Simulation summary

[r²SCAN] AcBO3 (space group No. 62): volumetric mass density = 7.01 g cm⁻³, energy above the convex hull of competing phases = -145 meV atom⁻¹, E_coh = 7.01 eV per atom
[r2SCAN+U+rVV10] MnNbI6 (space group P-31m) (remark: the magnetic order is undecided): net spin moment = 0.50 μ_B/atom
[PBE] Ta4RhB4 (space group Immm): volumetric mass density = 13.70 g cm⁻³, energy above the convex hull of competing phases = 40 meV atom⁻¹, E_coh = 7.77 eV per atom, density of states at the Fermi level = 0.57 per eV per atom
[r2SCAN+D4 with independent particles and HSE06's gap] LiYP2Se6 (space group R3), gap: HSE06, wavelength: 589, thickness: 500: electronic contribution to the relative permittivity at the independent-particle level = 6.28